DFT (r2SCAN) run on NiAs (space group P-6m2) finished: E_form = -0.22 eV per atom [measured: NiAs (hexagonal, P63/mmc): formation enthalpy = -0.373 eV/atom (298 K)]